Calculated properties

HSE06 (partly with r2SCAN force constants) + T-matrix and Boltzmann transport predicts that Sn on Si's site in β-Si3N4 (space group P63/m) (neutral, averaged over directions) (remark: the same calculation in r2SCAN missed its lab check; may not be converged in the phonon mesh; this method makes the pure crystal's conductivity far too high) has a lattice thermal conductivity at 300 K for a defect concentration of 1 × 10¹⁷ cm⁻³ of 203 W m⁻¹ K⁻¹, a κph (T = 300 K, n_def = 1 × 10¹⁸ cm⁻³) of 194 W m⁻¹ K⁻¹, a lattice heat conductivity for 1 × 10¹⁹ defects per cubic centimeter at 300 K of 148 W m⁻¹ K⁻¹ and a lattice thermal conductivity at 300 K for a defect concentration of 1 × 10²⁰ cm⁻³ of 69.2 W m⁻¹ K⁻¹.

HSE06 (partly with r2SCAN force constants) + T-matrix and Boltzmann transport gives a substitutional Ga impurity at the Al site (GaAl) in α-alumina (space group R-3c, #167) (direction-averaged value for charge-neutral defects) (remark: the same calculation in r2SCAN missed its lab check) a lattice thermal conductivity at 300 K for a defect concentration of 1 × 10¹⁷ cm⁻³ of 37.3 W m⁻¹ K⁻¹, a κph (T = 300 K, n_def = 1 × 10¹⁸ cm⁻³) of 37.3 W m⁻¹ K⁻¹, a lattice heat conductivity for 1 × 10¹⁹ defects per cubic centimeter at 300 K of 36.6 W m⁻¹ K⁻¹, a lattice thermal conductivity at 300 K for a defect concentration of 1 × 10²⁰ cm⁻³ of 32.1 W m⁻¹ K⁻¹ and a κph (T = 300 K, n_def = 1 × 10²¹ cm⁻³) of 20.7 W m⁻¹ K⁻¹.

HSE06 (partly with r2SCAN force constants) + T-matrix and Boltzmann transport predicts that Mg on Ga's site in ZnInGaO4 (space group R3m) (ordered model, charge -1, no free-carrier scattering, 1e20 defects/cm³, averaged over directions) (remark: the same calculation in r2SCAN missed its lab check on dopants that give free carriers; the real, disordered material conducts heat much less well) has a lattice thermal conductivity at 300 K with defect scattering from the mass difference only of 24.8 W m⁻¹ K⁻¹.

r2SCAN + T-matrix and Boltzmann transport gives a substitutional H impurity at the N site (HN) in cubic boron nitride (defect charge +1, spin moment 1 μB, phonon-electron scattering not included) (remark: this method missed its lab check on dopants that give free carriers; the defect's scattering is probably a little low; leaves out scattering by the defect's spin or reorientation) a lattice thermal conductivity at 300 K for a defect concentration of 1 × 10¹⁷ cm⁻³ of 809 W m⁻¹ K⁻¹, a κph (T = 300 K, n_def = 1 × 10¹⁸ cm⁻³) of 769 W m⁻¹ K⁻¹, a lattice heat conductivity for 1 × 10¹⁹ defects per cubic centimeter at 300 K of 587 W m⁻¹ K⁻¹, a lattice thermal conductivity at 300 K for a defect concentration of 1 × 10²⁰ cm⁻³ of 262 W m⁻¹ K⁻¹ and a κph (T = 300 K, n_def = 1 × 10²¹ cm⁻³) of 80.9 W m⁻¹ K⁻¹.

r2SCAN + T-matrix and Boltzmann transport gives Mg at an interstitial site (Mg_i) in zinc-blende silicon carbide (+2 charge state, 1 × 10²⁰ defects per cm³, excluding phonon scattering by free carriers) (remark: this method missed its lab check on dopants that give free carriers; the defect's scattering is probably a little low; may not be converged in the phonon mesh) a phonon thermal conductivity at 300 K with mean free paths limited to 20 nm by boundary scattering of 27.0 W m⁻¹ K⁻¹, a phonon thermal conductivity at 300 K with mean free paths limited to 100 nm by boundary scattering of 59.9 W m⁻¹ K⁻¹ and a phonon thermal conductivity at 300 K with mean free paths limited to 1000 nm by boundary scattering of 124 W m⁻¹ K⁻¹.

r2SCAN + T-matrix and Boltzmann transport predicts that a substitutional Li impurity at the Al site (LiAl) in aluminum nitride (AlN) (1×10^20 uncharged defects per cm³, each with 2 unpaired electrons, mean over directions) (remark: this method missed its lab check; leaves out scattering by the defect's spin or reorientation; the change in the bonds probably reaches beyond the atoms calculated; rough, as its electronic state depends on the k-points) has a phonon thermal conductivity at 300 K with mean free paths limited to 20 nm by boundary scattering of 26.1 W m⁻¹ K⁻¹, a phonon thermal conductivity at 300 K with mean free paths limited to 100 nm by boundary scattering of 50.3 W m⁻¹ K⁻¹ and a phonon thermal conductivity at 300 K with mean free paths limited to 1000 nm by boundary scattering of 84.2 W m⁻¹ K⁻¹.

HSE06 (partly with r2SCAN force constants) + T-matrix and Boltzmann transport gives a substitutional Ga impurity at the In site (GaIn) in cubic indium oxide (+2 charge state on the S6 indium site, excluding phonon scattering by free carriers) (remark: the same calculation in r2SCAN missed its lab check on dopants that give free carriers; the defect's scattering is probably a little low; rough, as an atom is too loosely held to be harmonic) a lattice thermal conductivity at 300 K for a defect concentration of 1 × 10¹⁷ cm⁻³ of 12.7 W m⁻¹ K⁻¹, a κph (T = 300 K, n_def = 1 × 10¹⁸ cm⁻³) of 12.7 W m⁻¹ K⁻¹, a lattice heat conductivity for 1 × 10¹⁹ defects per cubic centimeter at 300 K of 12.1 W m⁻¹ K⁻¹ and a lattice thermal conductivity at 300 K for a defect concentration of 1 × 10²⁰ cm⁻³ of 9.14 W m⁻¹ K⁻¹.

PBEsol (partly with r2SCAN force constants) + T-matrix and Boltzmann transport predicts that Co at a substitutional site (CoSi) in silicon (Si) (+1 charge state, 1 × 10²⁰ defects per cm³, excluding phonon scattering by free carriers) (remark: the same calculation in r2SCAN missed its lab check on dopants that give free carriers; from a small supercell, whose images affect the defect strongly; sensitive to a small gap between the defect's levels) has a phonon thermal conductivity at 300 K with mean free paths limited to 20 nm by boundary scattering of 11.3 W m⁻¹ K⁻¹, a phonon thermal conductivity at 300 K with mean free paths limited to 100 nm by boundary scattering of 21.1 W m⁻¹ K⁻¹ and a phonon thermal conductivity at 300 K with mean free paths limited to 1000 nm by boundary scattering of 35.9 W m⁻¹ K⁻¹.

PBEsol (partly with r2SCAN force constants) + T-matrix and Boltzmann transport predicts that Gd on In's site in zinc-blende InP (space group F-43m) (neutral, 1e20 defects/cm³) (remark: the same calculation in r2SCAN missed its lab check) has a lattice thermal conductivity at 300 K with defect scattering from the mass difference only of 35.9 W m⁻¹ K⁻¹ and a κ_lat at 300 K with the defect modeled as a pure force-constant perturbation of 20.6 W m⁻¹ K⁻¹.

HSE06 (partly with r2SCAN force constants) + T-matrix and Boltzmann transport predicts that a substitutional Sb impurity at the Al site (SbAl) in B3 aluminum phosphide (defect charge +2, carrier-phonon scattering not included) (remark: the same calculation in r2SCAN missed its lab check on dopants that give free carriers; the defect's scattering is probably a little low) has a lattice thermal conductivity at 300 K for a defect concentration of 1 × 10¹⁷ cm⁻³ of 105 W m⁻¹ K⁻¹, a κph (T = 300 K, n_def = 1 × 10¹⁸ cm⁻³) of 101 W m⁻¹ K⁻¹, a lattice heat conductivity for 1 × 10¹⁹ defects per cubic centimeter at 300 K of 82.9 W m⁻¹ K⁻¹, a lattice thermal conductivity at 300 K for a defect concentration of 1 × 10²⁰ cm⁻³ of 42.8 W m⁻¹ K⁻¹ and a κph (T = 300 K, n_def = 1 × 10²¹ cm⁻³) of 14.0 W m⁻¹ K⁻¹.

HSE06 (partly with r2SCAN force constants) + T-matrix and Boltzmann transport gives Be on Al's site in zinc-blende AlAs (space group F-43m) (charge -1, no free-carrier scattering, 1e20 defects/cm³) (remark: the same calculation in r2SCAN missed its lab check on dopants that give free carriers) a lattice thermal conductivity at 300 K with defect scattering from the mass difference only of 88.5 W m⁻¹ K⁻¹.

r2SCAN + T-matrix and Boltzmann transport predicts that Ti at an interstitial site (Ti_i) in cubic diamond (carbon) (with 1 × 10²⁰ cm⁻³ of charge-neutral defects) (remark: this method missed its lab check) has a lattice thermal conductivity κL at 300 K with the defect modeled as a massless force-constant perturbation of 711 W m⁻¹ K⁻¹.